crystal  case  theory  remark  thermodynamically stable charge state for all Fermi levels in the ZnO gap [e]
an O vacancy near the interface of amorphous Al2O3 on ZnO(11-20)  3.5 Å into the amorphous Al2O3 from interface 2, at a site bonded to 3 Al  DFT (r2SCAN)  one site in one model; shallow levels aren't counted; a nearby site is lower; a lower state of another sort isn't counted; a lower structure may be missing  2